DFT results

Task: estimate the r2SCAN meta-GGA result for monoclinic La$_2$UPuN$_6$ [P2$_1$/c].
Answer: sizes of spin moments (with spin-orbit coupling, Pu) 1.75 μB and net spin moment (with spin-orbit coupling) 1.87 μB per formula unit